First-principles data

With LAK ΔSCF on r2SCAN geometries, we obtain for a metal with a share of the trapped electrons at an O vacancy holding one H (charge -1; with two electrons trapped on metals) in amorphous InGaZnO_x (In/Ga/Zn molar ratio 2/1/3) (remark: not checked against measurements; a learned potential made the glass; some sites may ionize in a larger cell; some sites include a lasting rearrangement of the glass; most sites are probably less stable than at charge +1) a scatter (1σ) of the core-level In 3d binding-energy shift (over 8 sites where that is In) of 0.19 eV.